In2AgBa2 (C2/m), (010) face, 10.4 Å film by PBEsol => density of states within about 0.2 eV of the Fermi level 0.732 states/eV per atom